First-principles data

Formula, System, Method, Remark, Result
clean (100) surface of TiN, "reaction [C4H9O3P]H* + MoO2Cl2 → [C4H9O3P]MoO2Cl* + HCl at a full inhibitor layer of butylphosphonic acid (bound by BuPO3H2 → PC4H10O3* + ½ H2; 5.6 per nm²), less one molecule per cell,, in-plane cell area 1.78 nm², pressure of the gas 10 Pa", transition-state theory on r2SCAN+rVV10, "not checked against measurements; from a constrained structure, not a true saddle; the top may be a constrained point on the way into the layer; with estimated vibrations", log10 of the reverse rate constant in s⁻¹ (400 °C) 10.0; log10 of the reaction probability per collision (400 °C) -5.2
clean Ru(0001) surface, "reaction [C2H3O2]* + TiCl4 → Cl* + [C2H3O2]TiCl3* at a full inhibitor layer of acetic acid (bound by AcOH → C2H3O2* + ½ H2; 7.6 per nm²), in-plane cell area 1.57 nm², pressure of the gas 10 Pa", transition-state theory on rev-vdW-DF2//r2SCAN+rVV10, "not checked against measurements; a chelated product may be lower; a product has no bond to the surface, and might desorb; with estimated vibrations", log10 of the reverse rate constant in s⁻¹ (250 °C) -11.8